{"formula": "Cu3Ba2P", "sg": "No. 25", "xc": "PET-OMat-S (machine-learned potential)", "mean atomic volume [Å3/atom]": 24.5}
{"formula": "Ga6P5As", "sg": "Pmm2", "xc": "DFT (PBEsol)", "mean atomic volume [Å3/atom]": 20.5}
{"formula": "SrMg2P2O8", "sg": "R-3", "xc": "DFT (PBEsol)", "remark": "without LO-TO splitting", "highest-frequency Γ mode without LO–TO splitting [cm⁻¹]": 1160}
{"formula": "Sn2CdPbS4", "sg": "No. 12", "xc": "HSE06 hybrid DFT", "calculated direct band gap [eV]": 1.438}
{"formula": "Zn5CdS5Se", "sg": "No. 156", "xc": "CAM-B3LYP", "calculated direct band gap [eV]": 5.124}
{"formula": "Ba4As2BrI", "sg": "R-3m", "xc": "DFT-LDA", "lowest Γ-point phonon frequency excluding acoustic modes (imaginary reported as negative) [cm⁻¹]": 35.33}
{"formula": "HfCo2Si2", "sg": "No. 139", "xc": "DFT (PBEsol)", "phonon contribution to the basal-plane electrical resistivity at room temperature [μΩ cm]": 18.50, "phonon-induced electrical resistivity in the c direction at room temperature [μΩ cm]": 7.581, "electron-phonon interaction constant lambda": 0.217, "conduction-electron mean free path at room temperature [nm]": 10.45}
{"formula": "La6As2PSb3", "sg": "No. 12", "xc": "HSE06 hybrid DFT", "DOS within ~0.4 eV of EF [states/eV per atom]": 0.095, "ΔE_mix vs. R-3m La2AsSb and R-3m La2PSb [meV per atom]": 1.099}
{"formula": "TaPt2", "sg": "Immm", "xc": "r2SCAN meta-GGA", "electrical resistivity at 300 K [μΩ cm]": 14.0}
{"formula": "BiCaPb2Br2Cl", "sg": "No. 123", "xc": "PET-OMAD-S (machine-learned potential)", "modulus of rigidity (Hill average) [GPa]": 11.55, "Young's modulus E in the Hill approximation [GPa]": 30.95, "elastic stiffness constant C11 [GPa]": 67.12, "elastic stiffness constant C12 [GPa]": 22.28, "elastic stiffness constant C13 [GPa]": 11.18, "elastic stiffness constant C33 [GPa]": 67.13}
{"formula": "wurtzite gallium arsenide", "case": "[0001]–[11-20] shear strain: +6.75%", "xc": "DFT (PBEsol)", "calculated direct band gap [eV]": 0.323, "experiment": "unstrained GaAs (zincblende, F-43m): band gap 1.43 eV"}
{"formula": "Pt4SiP", "sg": "No. 166", "xc": "PET-OMat-S (machine-learned potential)", "mean atomic volume [Å3/atom]": 15.8}
{"formula": "PbSi2", "sg": "No. 10", "case": "lattice parameters set to SnSi2 values", "xc": "TASK", "DOS within ~0.4 eV of EF [states/eV per atom]": 0.101}
{"formula": "GaNaFr2Cl6", "sg": "No. 225", "xc": "r2SCAN meta-GGA", "density ρ [g cm⁻³]": 4.373, "⟨dNN⟩ [angstrom]": 2.699, "lattice parameter along the a axis [angstrom]": 10.45, "mean nearest-neighbor distance dNN(Cl) [angstrom]": 2.393}
{"formula": "Al3PO7", "sg": "No. 160", "xc": "r2SCAN+D4", "formation energy from the elements [eV per atom]": -3.09}
{"formula": "PdCu2Sn4", "sg": "R-3m", "xc": "DFT (PBEsol)", "DOS within ~0.2 eV of EF [states/eV per atom]": 0.367, "modulus of rigidity (Hill average) [GPa]": 31.44, "Young's modulus E in the Hill approximation [GPa]": 84.49, "elastic stiffness constant C11 [GPa]": 125.5, "elastic stiffness constant C12 [GPa]": 80.89, "elastic stiffness constant C13 [GPa]": 63.50}
{"formula": "ZnMgTe2", "sg": "No. 122", "case": "under biaxial strain of +0.5% in the (110) plane", "xc": "HSEsol+SOC", "mean atomic volume [Å3/atom]": 30.6}
{"formula": "Ti4NO", "sg": "No. 10", "xc": "r2SCAN meta-GGA", "incompressibility [GPa]": 197}
{"formula": "Sn2ZnCuBa2", "sg": "No. 187", "xc": "HSE06 hybrid DFT", "DOS within ~0.2 eV of EF [states/eV per atom]": 0.308}
{"formula": "CuLa3Ge3", "sg": "No. 44", "xc": "HISS", "calculated band gap [eV]": 0.00}
{"formula": "baddeleyite-type scandium oxyfluoride", "xc": "r2SCAN meta-GGA", "remark": "without LO-TO splitting", "highest-frequency Γ mode without LO–TO splitting [cm⁻¹]": 677}
{"formula": "Ag3Ni2Ti3", "sg": "No. 189", "xc": "DFT (PBEsol)", "remark": "without LO-TO splitting", "highest-frequency Γ mode without LO–TO splitting [cm⁻¹]": 251}
{"formula": "Cu2GeSSe2", "sg": "Cmc21", "case": "+1.2% biaxial strain in the (010) plane", "xc": "HLE16", "calculated direct band gap [eV]": 0.502}
{"formula": "AgCo2Zr2", "sg": "No. 71", "case": "under biaxial strain of +1.5% in the (001) plane", "xc": "TM", "DOS within ~0.2 eV of EF [states/eV per atom]": 0.674, "degree of spin polarisation around EF [%]": 4.90, "maximum atom-resolved spin moment [Bohr magnetons]": 0.632}
{"formula": "SnHf2GeO8", "sg": "No. 119", "xc": "HSE06 hybrid DFT", "calculated band gap [eV]": 5.04}
{"formula": "Ta2WCo", "sg": "Fm-3m", "xc": "SevenNet-0 (machine-learned potential)", "modulus of rigidity (Hill average) [GPa]": 33.94, "Young's modulus E in the Hill approximation [GPa]": 97.28, "elastic stiffness constant C11 [GPa]": 284.3, "elastic stiffness constant C12 [GPa]": 222.9, "elastic stiffness constant C44 [GPa]": 36.26, "polycrystalline Poisson's ratio ν (Hill average)": 0.433}
{"formula": "LuZr3", "sg": "Pmm2", "xc": "DFT (PBEsol)", "mean atomic volume [Å3/atom]": 23.4}
{"formula": "CuKSe", "sg": "No. 187", "xc": "DFT (PBEsol)", "formation energy from the elements [eV per atom]": -0.66}
{"formula": "MgZrIrIn", "sg": "F-43m", "xc": "r2SCAN meta-GGA", "hole effective mass mh* harmonically averaged over directions [m_e]": 0.543}
{"formula": "SnHf4C2As", "sg": "No. 187", "xc": "r2SCAN meta-GGA", "formation energy from the elements [eV per atom]": -1.00}
{"formula": "ZrHf2Ru", "sg": "P4mm", "xc": "DFT-LDA", "mean atomic volume [Å3/atom]": 18.5}
{"formula": "Be4SeS3", "sg": "I4mm", "xc": "r2SCAN meta-GGA", "remark": "doubtful: it includes the strain energy of another functional's geometry", "formation energy from the elements [eV per atom]": -0.98}